According to LDA, Co₄GaGe₃ (space group No. 26) has a density of states within about 0.4 eV of the Fermi level of 0.841 states/eV per atom.
According to PBEsol, MgZn₅S₄Te₂ (space group No. 156) ((0001) biaxial strain, ε∥ = +4.5%, ε⊥ = 0) (remark: doubtful: the gap is so narrow that the bands may be inverted) has an electron effective mass of 0.12 electron masses.
At the HSE06 level, wurtzite LiCl shows a calculated band gap of 7.13 eV. Experimentally, LiCl (Fm-3m) has a band gap of 9.33 eV.
At the LDA level, wurtzite GaN shows a lowest optical phonon at the zone centre (negative if imaginary) of 139.9 cm⁻¹.
At the PBE level, InAlN₂ (space group No. 156) (under +3.6% shear between [1-100] and [0001]) (remark: doubtful: the gap is so narrow that the bands may be inverted) shows a hole mass (harmonic mean over directions) of 0.488 m_e.
At the LDA level, W₂MnB₂ (space group No. 127) shows a density of states within about 0.2 eV of the Fermi level of 0.633 states/eV per atom, a spin polarisation near the Fermi level of 25.71 % and a largest spin moment on one atom of 1.489 μB.
According to SevenNet-0 (machine-learned potential), Cd3HgS3Se (space group P3m1) (+1.2% shear strain between [1-100] and [11-20]) has an energy relative to the unstrained cell of 0.157 meV/atom and a shear stress of 0.153 GPa.
At the r2SCAN+rVV10 level, Cr3Fe3Sn2 (space group Amm2) (remark: doubtful) shows a magnetic moment of 0.99 μB per atom.
According to PBEsol, LiNbO3-type ZnGeO₃ (space group No. 161) (under biaxial strain of -1% in the (0001) plane) has an electron effective mass of 0.23 electron masses.
According to GFN1-xTB (tight binding), NbMo₃S₈ (space group No. 44) (under biaxial strain of +2.4% in the (010) plane) has a volume of 18.0 Å³ per atom.
At the r2SCAN level, Ga₃Al₃As₅Sb (space group No. 156) (under biaxial strain of -1% in the (0001) plane) (remark: without LO-TO splitting) shows a highest zone-center phonon of 384 cm⁻¹.
According to PBEsol, AlNO₄ (space group No. 152) (under +1.5% shear between [0001] and [1-100]) (remark: doubtful) has a hole mass (harmonic mean over directions) of 5.422 m_e.
At the HSE06+D3(BJ)-ATM level, Hg₂Nb₂O₇ (space group No. 227) (under biaxial strain of +1% in the (001) plane) shows a calculated smallest direct gap of 2.580 eV.
At the PBE level, Lu₃Mn₂Si₃ (space group No. 63) shows a largest spin moment on one atom of 2.480 μB.
According to GW (G₀W₀@PBE), HfGeO₄ (space group No. 65) (under +3.6% shear between [001] and [100]) has a calculated band gap of 3.25 eV.
According to PBE, GeTiO₄ (space group No. 113) (under biaxial strain of -0.8% in the (001) plane) has a volume of 10.1 Å³ per atom.
At the rigid-ion Morse (force field) level, MgZnO₂ (space group No. 8) shows an energy relative to the Pmc21 order of 0.674 meV/atom.
At the PBE level, a freestanding sheet of Al₄N₃Cl₃ shows a hole mass (harmonic mean over directions) of 2.174 m_e.
According to BLYP, HfZrO₄ (space group No. 88) has an energy relative to the P-4m2 structure of 0.48 meV/atom.
At the PBEsol level, kesterite-type Cu₂ZnSnS₄ (uniaxial strain ∥ [001]: +0.5%) shows a lattice constant a of 5.372 Å, a lattice constant c of 10.82 Å, a density of 4.673 g/cm³, a mean distance to the nearest neighbour of 2.307 Å, a shortest distance from S to its first shell of neighbours of 2.280 Å and a longest distance from S to its first shell of neighbours of 2.443 Å. Experimentally, unstrained Cu2ZnSnS4 (kesterite, I-4) has a = 5.434, c = 10.868 Å (powder, X-ray diffraction) and a density of 4.56 g/cm³.
According to PET-OMAD-S (machine-learned potential), CdTiBi2 (space group R3m) has a shear modulus (Hill average) of 7.13 GPa, a Young's modulus (Hill average) of 20.31 GPa, an elastic constant C11 of 59.05 GPa, an elastic constant C12 of 51.57 GPa, an elastic constant C13 of 33.77 GPa and an elastic constant C33 of 50.32 GPa.
At the MACE-MPA-0 (machine-learned potential) level, BaSrRu₂O₆ (space group No. 44) (at a pressure of 5 GPa) shows a volume of 12.6 Å³ per atom.
According to PBE, Pt₂CuAl₆ (space group No. 139) (under biaxial strain of +1.5% in the (001) plane) has a lattice constant a of 4.223 Å, a lattice constant c of 17.49 Å, a density of 6.558 g/cm³, a mean distance to the nearest neighbour of 2.557 Å, a shortest distance from Cu to its first shell of neighbours of 2.540 Å and a longest distance from Cu to its first shell of neighbours of 2.540 Å.
At the PBE level, MnGa2SiO6 (space group P-6m2) (on the lattice of MnGa2GeO6) shows a density of states within about 0.2 eV of the Fermi level of 0.090 states/eV per atom, a spin polarisation near the Fermi level of 19.69 % and a largest spin moment on one atom of 4.446 μB.